Simulation summary

At the transition-state theory on r2SCAN+rVV10 (no better than guessing on published processes) level, the initial uptake of RuO4 after the inhibitor pivalic acid (100 Pa; a layer with a one-molecule gap in each cell wherever it stays) on bare TiN(100) substrate compared with an amorphous Si₃N₄ substrate exposing 4.3 NH₂ and 4.3 NH sites per nm² (precursor at 10 Pa) (remark: this method missed its lab check on sticking probabilities; first steps on ideal surfaces, not a film's selectivity; one patch of a glass that a learned potential made; the slab has a lower form; this approach missed its lab check on selectivity; uptake on Si3N4 is rough; uptake on TiN(100) is rough) shows a log₁₀ of the uptake selectivity ratio, TiN(100) over Si₃N₄, at 150 °C of 9.9, a log₁₀ of the uptake selectivity ratio, TiN(100) over Si₃N₄, at 250 °C of 8.7 and a log₁₀ of the uptake selectivity ratio, TiN(100) over Si₃N₄, at 350 °C of 7.9.